Computed values

compound; system; functional; remark; result
amorphous TiO2 with 4.1 OH per nm²; reaction O-H* + Ru(cymene)(chd) → O-Ru(chd)(cymene·H)* (Ru(cymene)(chd) = (1,3-cyclohexadiene)(p-cymene)ruthenium), 1.46 nm² cell; r2SCAN+rVV10; one patch of a glass that a learned potential made; "Bader atomic charge of the O atom taking part in the reaction, at the transition state -1.08 e; Bader atomic charge of the H atom taking part in the reaction, at the transition state 0.42 e; Bader atomic charge of the Ru atom taking part in the reaction, at the transition state 0.81 e; Bader atomic charge of the C atom taking part in the reaction, at the transition state -0.15 e"
amorphous HfO2 with 6.7 OH per nm²; "reaction O-H* + HfCp(OMe)3 → O-Hf(OMe)3* + CpH (HfCp(OMe)3 = (cyclopentadienyl)trimethoxohafnium) at a full inhibitor layer of bis(dimethylamino)dimethylsilane (bound by SiMe2(NMe2)2 + H* → SiC4H12N* + C2H7N; 1.7 per nm²), 1.19 nm² cell"; r2SCAN+rVV10; one patch of a glass that a learned potential made; "Bader atomic charge of the O atom taking part in the reaction, at the transition state -1.34 e; Bader atomic charge of the H atom taking part in the reaction, at the transition state 0.45 e; Bader atomic charge of the Hf atom taking part in the reaction, at the transition state 2.65 e; Bader atomic charge of the C atom taking part in the reaction, at the transition state -0.24 e"
amorphous Al₂O₃ with 7.2×10¹⁴ OH/cm²; reaction Zr(NMe2)4 → Zr(NMe2)3* + NMe2* (Zr(NMe2)4 = tetrakis(dimethylamido)zirconium), 1.11 nm² periodic slab model; r2SCAN+rVV10; "crowded by its periodic images; one patch of a glass that a learned potential made; other bonds change too; the saddle may be that of another motion; the slab has a lower form"; "Bader atomic charge of the O atom taking part in the reaction, at the transition state -1.50 e; Bader atomic charge of the Al atom taking part in the reaction, at the transition state 2.58 e; Bader atomic charge of the Zr atom taking part in the reaction, at the transition state 2.38 e; Bader atomic charge of the N atom taking part in the reaction, at the transition state -1.39 e"
amorphous SiO2 with 4.1 OH per nm²; "reaction O-H* + MoCl5 → O-MoCl4* + HCl at a full inhibitor layer of 1,2,4-triazole (bound by triazole + OH* → C2H2N3* + H2O; 3.4 per nm²), 1.45 nm² cell"; r2SCAN+rVV10; "one patch of a glass that a learned potential made; the slab has a lower form"; "Bader atomic charge of the O atom taking part in the reaction, at the transition state -1.45 e; Bader atomic charge of the H atom taking part in the reaction, at the transition state 0.53 e; Bader atomic charge of the Mo atom taking part in the reaction, at the transition state 2.14 e; Bader atomic charge of the Cl atom taking part in the reaction, at the transition state -0.54 e"
amorphous Ta₂O₅ with 4.7×10¹⁴ OH/cm²; "reaction O-H* + MoO2Cl2 → O-MoO2Cl* + HCl at a full inhibitor layer of bis(dimethylamino)dimethylsilane (bound by SiMe2(NMe2)2 + H* → SiC4H12N* + C2H7N; 3.1 per nm²), 1.27 nm² periodic slab model"; r2SCAN+rVV10; "an unconfirmed saddle; one patch of a glass that a learned potential made; the slab has a lower form"; "Bader atomic charge of the O atom taking part in the reaction, at the transition state -1.13 e; Bader atomic charge of the H atom taking part in the reaction, at the transition state 0.49 e; Bader atomic charge of the Mo atom taking part in the reaction, at the transition state 2.58 e; Bader atomic charge of the Cl atom taking part in the reaction, at the transition state -0.55 e"
bare Mo(110); "reaction [O]* + Mo(CO)6 → [O]Mo(CO)5* + CO at a full inhibitor layer of CF3COOH (bound by CF3COOH → C2OF3* + O* + ½ H2; 3.9 per nm²), 1.54 nm² cell"; r2SCAN+rVV10; -; "Bader atomic charge of the O atom taking part in the reaction, at the transition state -1.07 e; Bader atomic charge of the Mo atom taking part in the reaction, at the transition state 1.40 e; Bader atomic charge of the C atom taking part in the reaction, at the transition state 1.17 e"
Ir(111) with 3.9 O per nm² on its terrace; etch step *IrO + *O → IrO2(g) (the Ir is an adatom, and takes O from the terrace), 1.02 nm² cell; r2SCAN+rVV10; -; qTS(O) of the reacting atom (Bader) -0.77 e
hydroxylated m-ZrO₂(-111) surface (4.5 bridging OH/nm²); reaction OH* + aniline → NHPh* + H2O, 1.33 nm² periodic slab model; r2SCAN+rVV10; -; "Bader atomic charge of the O atom taking part in the reaction, at the transition state -1.24 e; Bader atomic charge of the N atom taking part in the reaction, at the transition state -1.27 e; Bader atomic charge of the H atom taking part in the reaction, at the transition state 0.59 e"
bare platinum(111); "reaction [C5H6O2]H* + MoCl5 → [C5H6O2]MoCl4* + HCl at a full inhibitor layer of acetylacetone (enol) (bound by Hacac → C5H7O2* + ½ H2; 2.4 per nm²), 1.67 nm² periodic slab model"; r2SCAN+rVV10; -; "Bader atomic charge of the O atom taking part in the reaction, at the transition state -1.23 e; Bader atomic charge of the H atom taking part in the reaction, at the transition state 0.43 e; Bader atomic charge of the Mo atom taking part in the reaction, at the transition state 1.91 e; Bader atomic charge of the Cl atom taking part in the reaction, at the transition state -0.42 e"
bare ruthenium(0001); "reaction EtOH → OEt* + H* (by O-H scission; EtOH = ethanol), 1.01 nm² periodic slab model"; r2SCAN+rVV10; -; "Bader atomic charge of the O atom taking part in the reaction, at the transition state -1.03 e; Bader atomic charge of the H atom taking part in the reaction, at the transition state 0.10 e"
Re(0001) with a terrace O density of 1.0 per nm²; etch step *ReO + *O → ReO2(g) (the Re is an adatom, and takes O from the terrace), in-plane supercell area: 1.05 nm2; r2SCAN+rVV10; -; qTS(O) of the reacting atom (Bader) -1.09 e
Cu2O(100) with 5.6 bridging OH per nm² (a model of copper's native oxide); reaction O-H* + HfCp(NMe2)3 → O-Hf(C5H5)(NMe2)2* + HNMe2 (HfCp(NMe2)3 = (cyclopentadienyl)tris(dimethylamido)hafnium), 1.43 nm² cell; r2SCAN+rVV10; -; "Bader atomic charge of the O atom taking part in the reaction, at the transition state -1.23 e; Bader atomic charge of the H atom taking part in the reaction, at the transition state 0.56 e; Bader atomic charge of the Hf atom taking part in the reaction, at the transition state 2.39 e; Bader atomic charge of the N atom taking part in the reaction, at the transition state -1.24 e"